Compound & System & Theory & Remark & Result \\
\hline
amorphous Si3N4 with 4.3 NH2 and 4.3 NH per nm² & etch step (*N)3SiF + HCl(g) → (*N)2SiClF + *NH (HCl breaking the Si-N back bond), at the Si that starts bonded to F at 1.61, N at 1.74, N at 1.74 and N at 1.75 Å, whose 1.74 Å bond breaks, 1.16 nm² cell & r2SCAN+rVV10 & its edge-sharing tetrahedra may be unusually reactive; one patch of a glass that a learned potential made; one site of one small amorphous model; the surface is metastable, as it has a lower form & equilibrium length of the product's new Si-Cl bond 2.05 angstrom; equilibrium length of the product's new N-H bond 1.02 angstrom \\
(111)-oriented silicon in which every top surface atom carries one H atom & etch step (*Si)3Si(NH2) + HCl(g) → (*Si)2SiCl(NH2) + *SiH (HCl breaking the Si-Si back bond), cell area 1.15 nm² & r2SCAN+rVV10 & - & equilibrium length of the product's new Si-Cl bond 2.10 angstrom; equilibrium length of the product's new Si-H bond 1.49 angstrom \\
amorphous SiO2 with 4.1 OH per nm² & etch step (*O)3SiF + HCl(g) → (*O)2SiClF + *OH (HCl breaking the Si-O back bond), at a site where one Si atom starts bonded to F at 1.59, O at 1.60, O at 1.63, O at 1.63 Å, 1.45 nm² cell & r2SCAN+rVV10 & one patch of a glass that a learned potential made; one site of one small amorphous model; the reference surface relaxed to a lower form; the surface is metastable, as it has a lower form & d_Si-Cl (new bond, product) 2.04 angstrom; d_O-H (new bond, product) 0.96 angstrom \\
(0001) face of 4H-SiC with a single hydrogen atom on every outermost silicon & reaction Si-H* + MoOCl4 → Si-Cl* + MoHOCl3, surface cell area 0.98 nm² & r2SCAN+rVV10 & on the hexagonally stacked one of this polytype's two terraces & final-state (FS) bond length of the new Si–Cl bond 2.07 angstrom \\
Si$_{0.5}$Ge$_{0.5}$(100)-(2×1) with its dimer atoms each bearing one Cl & etch step (*Ge)(*GeCl)(*Si)SiCl + Cl(g) → (*GeCl)(*Si)SiCl2 + *Ge• (Cl• breaking the Si-Ge back bond, from the Si side), 1.22 nm² supercell & r2SCAN+rVV10 & its electronic state is in doubt; one random arrangement of the alloy & d_Si-Cl (new bond, product) 2.08 angstrom \\